Calculated properties

formula	theory	remark	energy of the Re_Rh–V_Rh pair relative to the most stable Re state there [eV]
Re diffusion in bulk Rh	r2SCAN meta-GGA	this method missed its lab check; not relaxed in its magnetic state	1.76